* Sc<sub>4</sub>PdHg intermetallic (P4/mmm): SevenNet-l3i5 (machine-learned potential) volume 21.3 Å³/atom